Simulation summary

MoSi2 in I4/mmm, K on Si's site, rich limits set by the pure elements or spontaneous vacancies, ignoring other compounds | PBEsol on r2SCAN geometries (remark: not checked against measurements; may not be converged with the cell's size) | dissolution energy of K from bulk K (Mo-rich) 5.66 eV | dissolution energy of K from bulk K (Si-rich) 6.56 eV
clean NbN(100) surface after uptake of 15.5 H atoms/nm², reaction H(g) → H(surface), 0.78 nm² cell | r2SCAN+rVV10 (remark: not checked against measurements; a rebuilt layer, which a real surface needn't reach) | average ΔE of reaction over the coverage range from zero to the present coverage -2.48 eV
cubic Ga3AlP4 in P-43m, cubic, substitutional tungsten impurity at the aluminum site, an ordered alloy | DFT (r2SCAN) | shortest W–P bond length, q = +1 2.37 Å | off-centre displacement of the W atom at charge +1 0.01 Å | shortest W–P bond length, q = 0 2.35 Å | off-centre displacement of the W atom at charge 0 0.01 Å
amorphous Ga-Zn oxide (Ga:Zn = 2:1), O atom (of a hydroxyl; neighbours Zn at 1.89 Å (which has 4 O), Zn at 1.89 Å (4 O); H at 0.992 Å; 0.99 Å from the defect) at interstitial H (charge +1; as a hydroxyl; nearest metals Zn at 2.3 Å, Ga at 2.4 Å, Zn at 2.5 Å, Ga at 2.7 Å and Ga at 3.2 Å) | DFT (r2SCAN) (remark: such values missed their lab check; a learned potential made the glass; includes a lasting rearrangement of the glass) | C_Q (e²qQ/h) of ¹⁷O 5.72 MHz | η (EFG) 0.61